[PBEsol on HSE06 geometries] GaP, magnesium–vacancy defect pair (Mg_{Ga}–v_{P}), charge +1, spin 1/2, about C3v symmetry, nucleus: P with 4 Ga at 2.36 to 2.37 Å, 5.78 Å from the atom with the most spin, mean of 3 alike (remark: this charge is never the stable one; the isotropic part lacks core polarization; in a test radical the isotropic part was over 25% off the all-electron value): isotropic ³¹P hyperfine coupling constant = 8.98 MHz, anisotropic part of the ³¹P hyperfine tensor, (A∥ − a_iso)/2 = 3.37 MHz